DFT results

NbO6Sr2Ti (P4/mmm, No. 123), +3% [100] uniaxial strain, lateral dimensions fixed / GGA-PBEsol / avg. NN distance rNN 2.136 Å / shortest Ti–neighbor distance in the first coordination shell 1.973 Å / first-shell Ti bond distance (max.) 2.039 Å
cubic O3Sc2 / GGA-PBEsol (remark: doubtful) / avg. NN distance rNN 2.080 Å / cell parameter a 9.788 Å / mean bond length between the Sc site and its 6 nearest neighbours 2.109 Å; vs experiment: a = 9.845 Å (cubic)
La2NiSe6Si (P4/mmm, No. 123), with the lattice vectors of La2NiSiS6 / GGA-PBEsol / avg. NN distance rNN 2.427 Å / mean bond length between the Se site and its 2 nearest neighbours 2.263 Å
Se6TiZr2, ultrathin sheet / LDA / avg. NN distance rNN 2.565 Å / vertical distance between the top and bottom atoms 3.133 Å / cell parameter a 6.248 Å / mean bond length between the Ti site and its 6 nearest neighbours 2.544 Å
ordered Ga0.6Al0.4Sb (R3m, No. 160), +3% [1-100] uniaxial strain, lateral dimensions fixed / GGA-PBEsol / avg. NN distance rNN 2.671 Å / shortest Sb–neighbor distance in the first coordination shell 2.659 Å / first-shell Sb bond distance (max.) 2.704 Å
BaSn3O4, sheet, on the lattice of PbSn3O4 / GGA-PBEsol / avg. NN distance rNN 2.175 Å / vertical distance between the top and bottom atoms 2.588 Å / mean bond length between the Ba site and its 4 nearest neighbours 2.479 Å
Ge4NbTi3 (Pmmm, No. 47), applied [100]–[001] shear of +1.5% / GGA-PBEsol / avg. NN distance rNN 2.585 Å / shortest Ti–neighbor distance in the first coordination shell 2.562 Å / first-shell Ti bond distance (max.) 3.003 Å
ordered TiGe0.5Si1.5 (C2, No. 5), applied [100]–[010] shear of +1.5% / GGA-PBE / avg. NN distance rNN 2.567 Å / shortest Ge–neighbor distance in the first coordination shell 2.571 Å / first-shell Ge bond distance (max.) 2.848 Å
Ge5Si9 (Cm), +2.4% shear strain between [001] and [010] / GGA-PBE / avg. NN distance rNN 2.387 Å / shortest Ge–neighbor distance in the first coordination shell 2.409 Å / first-shell Ge bond distance (max.) 2.490 Å
NNb2Si (P4/mmm, No. 123), applied [110]–[001] shear of +1.5% / r²SCAN / avg. NN distance rNN 2.390 Å / shortest Si–neighbor distance in the first coordination shell 2.390 Å / first-shell Si bond distance (max.) 2.430 Å
ordered Sn0.5Si0.5O2 (P63mc, No. 186), with the lattice vectors of SiGeO4 / GGA-PBEsol (remark: doubtful) / avg. NN distance rNN 1.591 Å
cubic perovskite ScLaO3 (Pm-3m), on the lattice of ScInO3 / GGA-PBEsol / avg. NN distance rNN 2.172 Å / mean bond length between the La site and its 12 nearest neighbours 2.836 Å
AlGaPSb (Pm, No. 6), with the lattice vectors of AlGaPAs / GGA-PBEsol / avg. NN distance rNN 2.343 Å / mean bond length between the Sb site and its 4 nearest neighbours 2.532 Å
Al2Ga3InN6 (Cm, No. 8), +1% (001) biaxial strain, out-of-plane dimension fixed / GGA-PBE / avg. NN distance rNN 1.957 Å / shortest In–neighbor distance in the first coordination shell 2.115 Å / first-shell In bond distance (max.) 2.167 Å
ordered Sc0.8Ga0.2N (R-3m, No. 166), with the lattice vectors of Sc4InN5 / r²SCAN / avg. NN distance rNN 2.264 Å / mean bond length between the Ga site and its 6 nearest neighbours 2.219 Å
Ba2BiTaO6 (R-3), +2% uniaxial strain along [1-100], other dimensions held / GGA-PBE (remark: doubtful: the cells may differ in a second way, such as a distortion that only some of them made, so their differences needn't come from the stated change) / avg. NN distance rNN 2.203 Å / shortest Bi–neighbor distance in the first coordination shell 2.377 Å / first-shell Bi bond distance (max.) 2.398 Å
NbS2, ultrathin sheet / GGA-PBEsol / avg. NN distance rNN 2.461 Å / vertical distance between the top and bottom atoms 3.082 Å / cell parameter a 3.323 Å / mean bond length between the Nb site and its 8 nearest neighbours 2.676 Å
MgS2Sr (P4/mmm, No. 123), with the lattice vectors of SrMgSe2 / r²SCAN / avg. NN distance rNN 2.975 Å / mean bond length between the S site and its 6 nearest neighbours 2.977 Å
InSbTe3, sheet, on the lattice of BiSbTe3 / GGA-PBEsol / avg. NN distance rNN 2.970 Å / vertical distance between the top and bottom atoms 6.972 Å / mean bond length between the In site and its 6 nearest neighbours 3.006 Å
GeHfO4 (P-4m2, No. 115), with the lattice vectors of HfTiO4 / GGA-PBEsol / avg. NN distance rNN 1.959 Å / mean bond length between the Ge site and its 4 nearest neighbours 1.937 Å
Ca3FeN3 (P63/m, No. 176), +1% (0001) biaxial strain, out-of-plane dimension fixed / GGA-PBEsol / avg. NN distance rNN 2.053 Å / shortest Ca–neighbor distance in the first coordination shell 2.457 Å / first-shell Ca bond distance (max.) 2.608 Å
Ru7Pt3 (Amm2), +2.4% uniaxial strain along [001], other dimensions held / GGA-PBEsol / avg. NN distance rNN 2.667 Å / shortest Pt–neighbor distance in the first coordination shell 2.662 Å / first-shell Pt bond distance (max.) 2.860 Å
AsGa3N2 (Imm2, No. 44), applied [100]–[010] shear of +4.5% / GGA-PBE / avg. NN distance rNN 2.061 Å / shortest As–neighbor distance in the first coordination shell 2.381 Å / first-shell As bond distance (max.) 2.431 Å
SnPbO3 (Amm2), -3.6% biaxial strain in the (001) plane, other dimensions held / LDA / avg. NN distance rNN 2.049 Å / shortest O–neighbor distance in the first coordination shell 1.955 Å / first-shell O bond distance (max.) 2.038 Å